Calculated properties

Calculations on ScIn2AlGa2N6 (space group Cm) with r2SCAN0 (remark: doubtful: it includes the strain energy of another functional's geometry) yield an energy of mixing from ScIn2Ga3N6 and ScIn2Al3N6 in the Cm structure of -1.226 meV/atom.